First-principles data

Calculations on Ir2PtAl3 in P4/mmm, tetragonal with mBEEF yield a volume of 13 Å^3/atom.